DFT results

[HSE06] Si dangling bond (backed by one Ge, one O and one Si) with added NH2 near the interface of HfO2/SiO2 on Si0.75Ge0.25(001) strained to Si, 0.6 Å into the Si0.75Ge0.25 from interface 1, the upper (001) face of Si0.75Ge0.25 against SiO2 (remark: one site in one model; the site was built around H, so may be tight; a lower structure may be missing; not checked against measurements): passivation reaction energy (negative if exothermic) exchanging atoms with N2 molecules and H2 molecules (Fermi level at mid-gap of Si0.75Ge0.25) = -2.38 eV, passivation reaction energy (negative if exothermic) from NH3, releasing 1/2 H2 (Fermi level at mid-gap of Si0.75Ge0.25) = -1.27 eV
[ωB97M-V//ωB97X-D3(BJ)] unimolecular decomposition of the isolated, weakly bound InCl3(OH2)⁻ complex to InCl2(OH2)⁻ and atomic Cl (remark: not checked against measurements): dissociation energy at 0 K = 2.70 eV
[r2SCAN+rVV10] a-SiO2 (4.1 OH/nm²), reaction O-H* + MoOCl4 → O-MoOCl3* + HCl at a full inhibitor layer of butylphosphonic acid (bound by BuPO3H2 + OH* → PC4H10O3* + H2O; 3.4 per nm²), 1.45 nm² cell (remark: not checked against measurements; from a constrained structure, not a true saddle; one patch of a glass that a learned potential made; the slab has a lower form; the true top may be higher): ΔETS (vs. separated reactants) = 2.20 eV, activation barrier relative to the adsorbed state = 3.07 eV, ETS(inhibited) − ETS(uninhibited), each at its best site = 2.64 eV
[ωB97M-V//ωB97X-D3(BJ)] gas-phase dissociation Rh(Me-amd)(CO)⁻ → Rh(CO)⁻ + Me-amd, Me-amd: N,N'-dimethylacetamidinato (remark: not checked against measurements): dissociation energy at 0 K = 3.21 eV
[detailed balance with unit sticking on RPBE//rev-vdW-DF2] surface-bound MoO2I2 on silicon-terminated Mo5Si3(110) (remark: the same calculation in rev-vdW-DF2 missed its lab check on binding energies): log10 k_des (s⁻¹) at 200 °C = 3.3, log10 k_des (s⁻¹) at 300 °C = 5.9, log10 k_des (s⁻¹) at 400 °C = 7.7
[ωB97X-D3(BJ)] gas-phase reaction H2O + Si(O)(OSiH3)2 → Si(OH)2(OSiH3)2, second reactant: a molecular model of a silanone, which is an Si=O; surface modeled: silica: hydrogen–oxygen distance across the broken bond in the product = 3.50 Å, residual H···O Mayer bond order in the product after cleavage of that bond = 0.00, length of the newly formed H–O bond in the product = 0.96 Å, Mayer bond order between the newly bonded H and O atoms in the product = 0.93, length of the newly formed Si–O bond in the product = 1.63 Å, Mayer bond order between the newly bonded Si and O atoms in the product = 1.30
[r2SCAN] Ti on Ta's site in amorphous Ta75Si25, mean over sites (remark: not checked against measurements; a learned potential made the glass): formation energy of the substitutional atom, bulk Ti and Ta references = -0.30 eV
[LAK on r2SCAN geometries] non-crystalline In–Ga–Zn oxide with [In]:[Ga]:[Zn] = 1:2:1, Ga atom (bonded to 5 O; to 4 O without the defect; 2.58 Å from the defect) at interstitial H (charge -1; as a hydroxyl; nearest metals Ga at 2.5 Å, Ga at 2.6 Å, Zn at 2.6 Å, In at 2.8 Å and Ga at 2.8 Å) (remark: such values missed their lab check; a learned potential made the glass; it may ionize in a larger cell; metals trap two of the electrons, and in HSE06 such forms are almost never as stable as charge +1; the sign means little, as η is near 1): C_Q (e²qQ/h) of ⁷¹Ga = 16.4 MHz